Q: What does PBE+D3(BJ) give for a freestanding sheet of rhombohedral WSSe in #160 (2 layers)?
A: The electron effective mass m* is 0.61 m_e.

Q: What does PBE+D3(BJ) give for rhombohedral phosphorus triiodide in #148 (remark: doubtful)?
A: The electron effective mass m* is 0.66 m_e.